Compound & Space group & System & Functional & Remark & Result \\
\hline
ferroelectric orthorhombic hafnium(IV) oxide & - & rhenium incorporated on the hafnium sublattice (Re_Hf), at the chemical-potential limit giving the lowest formation energy, Δμ(Re) = 0 eV, Δμ(Hf) = -6.41 eV (elemental references) & r2SCAN with HSE06 band edges & not checked against measurements & defect formation energy at the valence band maximum (q = -4) 20.56 eV \\
Al3YN4 & Cm, no. 8 & silver incorporated on the aluminum sublattice (Ag_Al), ordered alloy, substitution at a 2a site surrounded by 4 nitrogen atoms on average 1.96 Å away, grown to best favour this substitution, with silver and aluminum chemical potentials of 0 and -2.23 eV referenced to the pure elements & r2SCAN with HSE06 band edges & the host itself is unstable; the chemical potentials are unsure; not checked against measurements & defect formation energy at the valence band maximum (q = +2) 3.10 eV; defect formation energy at the valence band maximum (q = 0) 4.13 eV; defect formation energy at the valence band maximum (q = -1) 5.22 eV; defect formation energy at the valence band maximum (q = -2) 6.79 eV; defect formation energy at the valence band maximum (q = -3) 11.41 eV; formation energy for E_F in the middle of the band gap 3.08 eV \\
ordered Ga0.25Al0.75P & P-43m, no. 215 & zinc at an interstitial site (Zn_i), atomically ordered alloy, growth limit most favourable to defect formation, zinc chemical potential of 0 eV measured from the element & r2SCAN with HSE06 band edges & a lower state may be missing; not checked against measurements & defect formation energy at the valence band maximum (q = +2) -0.25 eV; defect formation energy at the valence band maximum (q = +1) 1.21 eV; formation energy for E_F in the middle of the band gap 2.05 eV \\
ordered Ga0.5Al0.5Sb & P-4m2, no. 115 & boron incorporated on the gallium sublattice (B_Ga), ordered alloy, under the most favorable growth conditions for the defect, Δμ_B = 0 eV and Δμ_Ga = -0.41 eV relative to the elemental phases & r2SCAN+rVV10 with HSE06 band edges & the defect may not keep this charge in a larger cell; not checked against measurements & defect formation energy at the valence band maximum (q = -1) 3.18 eV \\
ordered Mg0.5Zn0.5O & Pmc21, no. 26 & aluminum at an interstitial site (Al_i), atomically ordered alloy, growth limit most favourable to defect formation, aluminum chemical potential of -3.57 eV measured from the element & r2SCAN with HSE06 band edges & a lower state may be missing; the host itself is unstable; the chemical potentials are unsure; an unsure finite-size correction; not checked against measurements & defect formation energy at the valence band maximum (q = +3) -4.11 eV; defect formation energy at the valence band maximum (q = +2) -0.68 eV; formation energy for E_F in the middle of the band gap 1.69 eV \\
Al7BN8 & Cm, no. 8 & tantalum at an interstitial site (Ta_i), atomically ordered alloy, growth limit most favourable to defect formation, tantalum chemical potential of -0.86 eV measured from the element & r2SCAN with HSE06 band edges & a lower state may be missing; the host itself is unstable; the chemical potentials are unsure; not checked against measurements & defect formation energy at the valence band maximum (q = +1) 2.34 eV; defect formation energy at the valence band maximum (q = 0) 5.21 eV; defect formation energy at the valence band maximum (q = -1) 8.35 eV; defect formation energy at the valence band maximum (q = -2) 13.42 eV \\
rhombohedral dibismuth tritelluride & - & tantalum incorporated on the bismuth sublattice (Ta_Bi), at the chemical-potential limit giving the lowest formation energy, Δμ(Ta) = -0.38 eV, Δμ(Bi) = 0 eV (elemental references) & r2SCAN+rVV10 with HSE06 band edges & not checked against measurements & defect formation energy at the valence band maximum (q = +2) 0.05 eV; defect formation energy at the valence band maximum (q = +1) 0.64 eV; defect formation energy at the valence band maximum (q = 0) 1.40 eV; defect formation energy at the valence band maximum (q = -1) 2.40 eV; formation energy for E_F in the middle of the band gap 0.89 eV \\
cubic scandium sesquioxide & Ia-3, no. 206 & potassium at an interstitial site (K_i), at the chemical-potential limit giving the lowest formation energy, Δμ(K) = 0 eV (elemental reference) & r2SCAN with HSE06 band edges & a lower state may be missing; not checked against measurements & defect formation energy at the valence band maximum (q = +1) 0.77 eV; defect formation energy at the valence band maximum (q = 0) 5.47 eV; formation energy for E_F in the middle of the band gap 3.61 eV \\